DFT results

WCr(0 0 1) slab in Imma, No. 74, 4.3 Å thick film
functional: r2SCAN
average nearest-neighbor distance: 2.440 angstrom
slab thickness d between the centres of the outermost atoms: 1.985 angstrom
minimum nearest-neighbour distance: 2.440 angstrom

ZnGePAs(0 1 0) slab in Cc, No. 9, 15.7 Å thick film
functional: HSE06
average nearest-neighbor distance: 2.353 angstrom
slab thickness d between the centres of the outermost atoms: 14.51 angstrom
minimum nearest-neighbour distance: 2.212 angstrom

Ag6Al(0001) slab in R-3, No. 148, 4.7 Å thick film
functional: r2SCAN
average nearest-neighbor distance: 2.795 angstrom
slab thickness d between the centres of the outermost atoms: 2.427 angstrom
minimum nearest-neighbour distance: 2.760 angstrom

Au2Bi3(0001) slab in P63/mmc, No. 194, 13.3 Å thick film
functional: r2SCAN
average nearest-neighbor distance: 2.943 angstrom
slab thickness d between the centres of the outermost atoms: 11.56 angstrom
minimum nearest-neighbour distance: 2.880 angstrom

Au2Al(0 0 1) slab in I41/amd, No. 141, 17.1 Å thick film
functional: r2SCAN
average nearest-neighbor distance: 2.663 angstrom
slab thickness d between the centres of the outermost atoms: 14.64 angstrom
minimum nearest-neighbour distance: 2.648 angstrom

La2Zn6Ge3(10-10) slab in P-62m, No. 189, 19.7 Å thick film
functional: r2SCAN
average nearest-neighbor distance: 2.640 angstrom
slab thickness d between the centres of the outermost atoms: 18.42 angstrom
minimum nearest-neighbour distance: 2.467 angstrom

YZr4Ru5(1 0 1) slab in P4/mmm, No. 123, 9.6 Å thick film
functional: r2SCAN
average nearest-neighbor distance: 2.654 angstrom
slab thickness d between the centres of the outermost atoms: 8.642 angstrom
minimum nearest-neighbour distance: 2.522 angstrom

Li2ZnSiS4 in I-4, (100) surface, 5.5 Å film
functional: HSE06
average nearest-neighbor distance: 2.196 angstrom
slab thickness d between the centres of the outermost atoms: 5.246 angstrom
minimum nearest-neighbour distance: 2.070 angstrom

SrIrCuZn(11-20) slab in R3m, No. 160, 4.3 Å thick film
functional: r2SCAN
average nearest-neighbor distance: 2.546 angstrom
slab thickness d between the centres of the outermost atoms: 2.525 angstrom
minimum nearest-neighbour distance: 2.422 angstrom

Pb2SSe in Pmn21, (100) surface, 8.6 Å film
functional: r2SCAN
average nearest-neighbor distance: 2.798 angstrom
slab thickness d between the centres of the outermost atoms: 6.507 angstrom
minimum nearest-neighbour distance: 2.751 angstrom

Ca3Cu4Ga4 in I-43m, (100) surface, 11.2 Å film
functional: r2SCAN
average nearest-neighbor distance: 2.548 angstrom
slab thickness d between the centres of the outermost atoms: 10.18 angstrom
minimum nearest-neighbour distance: 2.309 angstrom

FeGeOS in P212121, (010) surface, 7.2 Å film
functional: PBEsol
average nearest-neighbor distance: 1.990 angstrom
slab thickness d between the centres of the outermost atoms: 6.728 angstrom
minimum nearest-neighbour distance: 1.818 angstrom

Cd3ZnS2Se2 in Amm2, (010) surface, 5.3 Å film
functional: PBEsol
average nearest-neighbor distance: 2.447 angstrom
slab thickness d between the centres of the outermost atoms: 4.823 angstrom
minimum nearest-neighbour distance: 2.390 angstrom

SrLa2P(11-20) slab in R3m, No. 160, 8.1 Å thick film
functional: r2SCAN
average nearest-neighbor distance: 3.159 angstrom
slab thickness d between the centres of the outermost atoms: 6.423 angstrom
minimum nearest-neighbour distance: 2.760 angstrom

Ni2TlSe2(1 0 1) slab in I4/mmm, No. 139, 11.0 Å thick film
functional: PBEsol
average nearest-neighbor distance: 2.417 angstrom
slab thickness d between the centres of the outermost atoms: 10.36 angstrom
minimum nearest-neighbour distance: 2.216 angstrom

GaAlAsSb(1 0 0) slab in Pmm2, No. 25, 14.6 Å thick film
functional: HSE06
average nearest-neighbor distance: 2.523 angstrom
slab thickness d between the centres of the outermost atoms: 13.34 angstrom
minimum nearest-neighbour distance: 2.432 angstrom

MoCo2 in Cmcm, (001) surface, 6.1 Å film
functional: PBEsol
average nearest-neighbor distance: 2.449 angstrom
slab thickness d between the centres of the outermost atoms: 4.047 angstrom
minimum nearest-neighbour distance: 2.441 angstrom

V3Cr(0 1 0) slab in Immm, No. 71, 4.1 Å thick film
functional: r2SCAN
average nearest-neighbor distance: 2.373 angstrom
slab thickness d between the centres of the outermost atoms: 2.086 angstrom
minimum nearest-neighbour distance: 2.289 angstrom

Ta2S in P4/nmm, No. 129, two-dimensional structure, 1L nanosheet
functional: r2SCAN+D3(BJ)
average nearest-neighbor distance: 2.599 angstrom
vertical distance between the top and bottom atoms: 6.939 angstrom
lattice constant a: 3.303 angstrom

Y3Ru2Au(1 1 0) slab in P4/mmm, No. 123, 7.2 Å thick film
functional: r2SCAN
average nearest-neighbor distance: 2.891 angstrom
slab thickness d between the centres of the outermost atoms: 4.951 angstrom
minimum nearest-neighbour distance: 2.774 angstrom

Sc2NbSi2(1 0 0) slab in P4/mbm, No. 127, 13.7 Å thick film
functional: r2SCAN
average nearest-neighbor distance: 2.594 angstrom
slab thickness d between the centres of the outermost atoms: 12.54 angstrom
minimum nearest-neighbour distance: 2.413 angstrom

Ti2TaMn(1 1 0) slab in P4/mmm, No. 123, 12.6 Å thick film
functional: r2SCAN
average nearest-neighbor distance: 2.573 angstrom
slab thickness d between the centres of the outermost atoms: 10.44 angstrom
minimum nearest-neighbour distance: 2.460 angstrom

hexagonal U3O8(10-10) slab, 11.7 Å thick film
functional: PBEsol
average nearest-neighbor distance: 2.056 angstrom
slab thickness d between the centres of the outermost atoms: 10.46 angstrom
minimum nearest-neighbour distance: 1.963 angstrom

Nb3AsP2(1 0 0) slab in Fdd2, No. 43, 5.9 Å thick film
functional: PBEsol
average nearest-neighbor distance: 2.477 angstrom
slab thickness d between the centres of the outermost atoms: 5.052 angstrom
minimum nearest-neighbour distance: 2.355 angstrom

NiBi4(1 0 0) slab in P4/nbm, No. 125, 6.5 Å thick film
functional: PBEsol
average nearest-neighbor distance: 2.644 angstrom
slab thickness d between the centres of the outermost atoms: 5.407 angstrom
minimum nearest-neighbour distance: 2.613 angstrom

Na2TiTeO6(11-20) slab in R-3, No. 148, 8.1 Å thick film
functional: HSE06
average nearest-neighbor distance: 1.929 angstrom
slab thickness d between the centres of the outermost atoms: 7.681 angstrom
minimum nearest-neighbour distance: 1.668 angstrom

Ti2ZnN(10-10) slab in P63/mmc, No. 194, 7.8 Å thick film
functional: r2SCAN
average nearest-neighbor distance: 2.168 angstrom
slab thickness d between the centres of the outermost atoms: 6.410 angstrom
minimum nearest-neighbour distance: 2.029 angstrom

Ba5ZnIn2 in Pbam, (010) surface, 14.1 Å film
functional: r2SCAN
average nearest-neighbor distance: 3.512 angstrom
slab thickness d between the centres of the outermost atoms: 13.68 angstrom
minimum nearest-neighbour distance: 3.366 angstrom

Y5SnS4(0 0 1) slab in I4/m, No. 87, 11.2 Å thick film
functional: r2SCAN
average nearest-neighbor distance: 2.750 angstrom
slab thickness d between the centres of the outermost atoms: 9.761 angstrom
minimum nearest-neighbour distance: 2.662 angstrom

Zr4TiIn3(1 0 0) slab in I4/mmm, No. 139, 4.3 Å thick film
functional: r2SCAN
average nearest-neighbor distance: 2.972 angstrom
slab thickness d between the centres of the outermost atoms: 2.412 angstrom
minimum nearest-neighbour distance: 2.862 angstrom

NbGa(1 0 1) slab in I41/amd, No. 141, 10.7 Å thick film
functional: r2SCAN
average nearest-neighbor distance: 2.538 angstrom
slab thickness d between the centres of the outermost atoms: 9.784 angstrom
minimum nearest-neighbour distance: 2.386 angstrom

Hf4ZrC5(1 1 0) slab in I4/m, No. 87, 5.2 Å thick film
functional: r2SCAN
average nearest-neighbor distance: 2.146 angstrom
slab thickness d between the centres of the outermost atoms: 3.981 angstrom
minimum nearest-neighbour distance: 2.072 angstrom